[HSE06 hybrid DFT] RbScSSe in R3m, No. 160: formation enthalpy = -1.85 eV per atom
[r2SCAN meta-GGA] SiGe4C3 in I-42m, No. 121, +1.5% (100) biaxial strain: energy difference ΔE with respect to the unstrained lattice = 5.459 meV/atom, average of the two in-plane principal stresses (tension taken as positive) = 4.137 GPa
[HSE06 hybrid DFT] 8H-zinc sulfide, +1.2% (11-20) biaxial strain: lattice constant a = 3.859 Å, lattice parameter c = 25.36 Å, ρ = 3.998 g cm⁻³, mean NN distance = 2.356 Å, minimum first-shell coordination distance d_min of Zn = 2.355 Å, distance from Zn to its farthest first-shell neighbor = 2.369 Å; vs observed: unstrained ZnS (8H, P63mc): a = 3.82, c = 24.96 Å; unstrained ZnS (wurtzite, P63mc): density = 4 g/cm³ (specific gravity)
[r2SCAN meta-GGA] Nb3B2 in P4/mbm, No. 127, +1.2% (001) biaxial strain: D(E) averaged from about 0.2 eV below to about 0.2 eV above EF = 0.253 states/eV per atom, energy difference ΔE with respect to the unstrained lattice = 5.828 meV/atom, average of the two in-plane principal stresses (tension taken as positive) = 6.322 GPa
[DFT (PBEsol)] Co4Cu5Ni in P2/m, No. 10, same cell size and shape as Co4Pt5Ni: mean NN distance = 2.504 Å, mean distance d_avg of the 12 nearest atoms from the Cu site = 2.637 Å
[DFT (PBEsol)] YGe3 in Cmcm, No. 63, +2% (100) biaxial strain, out-of-plane dimension fixed: calculated bandgap = 0.00 eV
[rMS-RPBEl] Mg4Hf4Cu3AgCd4 in P-43m, No. 215 (remark: doubtful): D(E) averaged from about 0.4 eV below to about 0.4 eV above EF = 0.382 states/eV per atom
[DFT (PBEsol)] Mn6GaGe in P4/mmm, No. 123, -1% (100) biaxial strain: magnetic moment = 0.22 μ_B/atom